## 4-layer stack of BN in Ab Bc Ca Ab stacking, atomic planes listed from the bottom, A/B/C for anions and a/b/c for cations
optB86b-vdW results
remark: not checked against measurements
in-plane lattice parameter a constrained to the monolayer value: 2.510 angstrom
interlayer binding energy Eb per interface: 25.32 meV/Å^2
electrostatic potential of the top vacuum region relative to the bottom one: 430.7 mV
out-of-plane 2D polarization (positive upward): 3.813 pC/m

## a 5-layer stack of WS2 in AbA CaC AcA CaC AcA stacking, sites lettered from the bottom, anions in capitals
r2SCAN+rVV10 results
in-plane lattice parameter a constrained to the monolayer value: 3.173 angstrom

## bilayer of MoSSe (S-Mo-Se from the bottom) on MoSe2 sliding from AbA BcB to AbA CaC stacking, registry given bottom first, anions in caps, strained to a shared lattice constant a
r2SCAN+rVV10 results
remark: not checked against measurements
lattice parameter a: 3.267 angstrom
biaxial lattice strain on MoSe2: -1.06 %
biaxial strain of the MoSSe (S-Mo-Se from the bottom) layer: 0.98 %
magnitude of the electrostatic potential step across a lone MoSSe layer on this lattice: 0.733 V
change in electrostatic potential difference across the slab (vacuum above minus vacuum below): 116.3 mV
half the magnitude of the change in 2D out-of-plane polarization on switching: 0.515 pC/m

## α-In2Se3 bilayer whose upper layer (4-fold side up) shifts laterally from BaCcB to CbAaC over an AbBcA lower layer (4-fold side down), atomic planes listed from the bottom, A/B/C for anions and a/b/c for cations
r2SCAN+rVV10 results
remark: not checked against measurements; a layer's own planes slip at some shifts, so it may keep its form only by symmetry
in-plane lattice parameter a constrained to the monolayer value: 4.028 angstrom
change in electrostatic potential difference across the slab (vacuum above minus vacuum below): -35.1 mV
half the magnitude of the change in 2D out-of-plane polarization on switching: 0.155 pC/m
binding energy per area between adjacent layers: 16.15 meV/Å^2
theoretical shear strength for interlayer slip: 336 MPa

## a parallel bilayer of H-MoTe2 sliding from AbA BcB to AbA CaC stacking, under a vertical pressure of 1 GPa, sites lettered from the bottom, anions in capitals
r2SCAN+rVV10 results
remark: not checked against measurements
in-plane lattice parameter a constrained to the monolayer value: 3.536 angstrom
change in electrostatic potential difference across the slab (vacuum above minus vacuum below): 135.1 mV
half the magnitude of the change in 2D out-of-plane polarization on switching: 0.598 pC/m
barrier to relative in-plane translation of the layers: 27.20 meV per unit cell
sliding barrier per area ΔE/A: 2.512 meV/Å^2
theoretical shear strength for interlayer slip: 620 MPa

## MoS2 (4 ML, layer sequence AbA BcB CbC AcA), atomic planes listed from the bottom, A/B/C for anions and a/b/c for cations
optB86b-vdW results
remark: not checked against measurements
in-plane lattice parameter a constrained to the monolayer value: 3.161 angstrom
interlayer binding energy Eb per interface: 25.26 meV/Å^2
electrostatic potential of the top vacuum region relative to the bottom one: 0.0 mV
out-of-plane 2D polarization (positive upward): 0.000 pC/m

## 3-layer stack of InSe in AbbA BccB CbbC stacking, atomic planes listed from the bottom, A/B/C for anions and a/b/c for cations
optB86b-vdW results
remark: not checked against measurements
in-plane lattice parameter a constrained to the monolayer value: 4.022 angstrom
interlayer binding energy Eb per interface: 18.68 meV/Å^2
electrostatic potential of the top vacuum region relative to the bottom one: -8.8 mV
out-of-plane 2D polarization (positive upward): -0.078 pC/m

## 4-layer stack of GaS in AbbA BccB CaaC AbbA stacking, atomic planes listed from the bottom, A/B/C for anions and a/b/c for cations
optB86b-vdW results
remark: not checked against measurements
in-plane lattice parameter a constrained to the monolayer value: 3.592 angstrom
interlayer binding energy Eb per interface: 19.26 meV/Å^2
electrostatic potential of the top vacuum region relative to the bottom one: -48.0 mV
out-of-plane 2D polarization (positive upward): -0.425 pC/m

## parallel bilayer of WSi2N4 sliding from AbBcBbA BcCaCcB to AbBcBbA CaAbAaC stacking, atomic planes listed from the bottom, A/B/C for anions and a/b/c for cations
DFT (LDA) results
remark: not checked against measurements
in-plane lattice parameter a constrained to the monolayer value: 2.885 angstrom
change in electrostatic potential difference across the slab (vacuum above minus vacuum below): -277.3 mV
half the magnitude of the change in 2D out-of-plane polarization on switching: 1.228 pC/m
barrier to relative in-plane translation of the layers: 9.97 meV per unit cell
sliding barrier per area ΔE/A: 1.383 meV/Å^2
theoretical shear strength for interlayer slip: 421 MPa

## bilayer of α-In2Se3-type Ga2S3 (fourfold side down) sliding from AbBcA BaAcB to AbBcA CbBaC stacking, atomic planes listed from the bottom, A/B/C for anions and a/b/c for cations
r2SCAN+rVV10 results
in-plane lattice parameter a constrained to the monolayer value: 3.593 angstrom

## WSe2/MoSe2/MoSe2 heterotrilayer (top to bottom) with stacking order AbA BaB AbA, registry given bottom first, anions in caps, strained to a shared lattice constant a
DFT (LDA) results
remark: not checked against measurements
lattice parameter a: 3.247 angstrom
electrostatic potential of the top vacuum region relative to the bottom one: 44.9 mV
out-of-plane 2D polarization (positive upward): 0.398 pC/m

## an antiparallel bilayer of SnS2 sliding from AbC AcB to AbC BaC stacking, under a vertical pressure of 8 GPa, sites lettered from the bottom, anions in capitals
rev-vdW-DF2 results
remark: not checked against measurements
in-plane lattice parameter a constrained to the monolayer value: 3.676 angstrom
change in electrostatic potential difference across the slab (vacuum above minus vacuum below): -195.5 mV
half the magnitude of the change in 2D out-of-plane polarization on switching: 0.866 pC/m
C11 component of the monolayer's 2D stiffness tensor: 72.2 N/m
C12 component of the monolayer's 2D stiffness tensor: 17.1 N/m

## 5-layer stack of WSe2 in AbA CaC AbA CaC AcA stacking, atomic planes listed from the bottom, A/B/C for anions and a/b/c for cations
r2SCAN+rVV10 results
in-plane lattice parameter a constrained to the monolayer value: 3.303 angstrom

## bilayer of α-In2Se3-type In2S3 (fourfold side down) on α-In2Se3-type In2S3 (fourfold side up) sliding from AcBbA BcCaB to AcBbA CaAbC stacking, atomic planes listed from the bottom, A/B/C for anions and a/b/c for cations
rev-vdW-DF2 results
remark: not checked against measurements; a layer's own planes slip at some shifts, so it may keep its form only by symmetry
in-plane lattice parameter a constrained to the monolayer value: 3.891 angstrom
change in electrostatic potential difference across the slab (vacuum above minus vacuum below): -21.5 mV
half the magnitude of the change in 2D out-of-plane polarization on switching: 0.095 pC/m

## a 3-layer stack of GaSe in AbbA CaaC AccA stacking, sites lettered from the bottom, anions in capitals
optB86b-vdW results
remark: not checked against measurements
in-plane lattice parameter a constrained to the monolayer value: 3.773 angstrom
interlayer binding energy Eb per interface: 18.63 meV/Å^2
electrostatic potential of the top vacuum region relative to the bottom one: 22.9 mV
out-of-plane 2D polarization (positive upward): 0.203 pC/m

## stack of MoS2, MoS2 and WS2 (bottom to top) in AbA BcB AbA stacking, registry given bottom first, anions in caps, strained to a shared lattice constant a
DFT (LDA) results
remark: not checked against measurements
lattice parameter a: 3.124 angstrom
electrostatic potential of the top vacuum region relative to the bottom one: 38.8 mV
out-of-plane 2D polarization (positive upward): 0.344 pC/m